First-principles data

The band of the Si-O stretch of O bonded to Ru and Si (one mode per cell) at the reacting site after the step O-H* + RuCpEt(CO)2 → O-Ru(C5H5)(CO)2* + C2H6 on α-cristobalite SiO2(101) with 4.9 single silanols per nm² (1.6 nm² cell) was studied in DFT-PBEsol (remark: the product may have lower forms), where its average bond length for the stretching mode equals 1.615 Å.